Calculated properties

With TASK, we obtain for AlNi5Se2 (I4/mmm, no. 139) (+0.75% equibiaxial strain in (001)) a reflectivity at 589 nm of 57.14 %, an index of refraction n for 589 nm light of 2.591, an imaginary part of the refractive index at 589 nm of 3.359, an index of refraction n for 193 nm light of 1.881 and an imaginary part of the refractive index at 193 nm of 1.394.
Calculations on AuPt3Sn4Sr2 (P-4m2, no. 115) with PET-OMat-S (machine-learned potential) (remark: without LO-TO splitting) yield a highest optical phonon frequency at Γ of 174 cm^-1.